Computed values

r2SCAN+U run on yttrium copper oxide (YCuO3) (Pnma, #62) finished: calculated band gap = 0.57 eV
r2SCAN+U run on manganese titanium iridium oxide (MnTiIrO6) (Pna21, #33) finished: maximum atomic magnetic moment μ_max = 2.78 Bohr magnetons, Js = 0.26 T, energy of the lowest non-ferromagnetic order relative to the ferromagnetic state = 10 meV per magnetic atom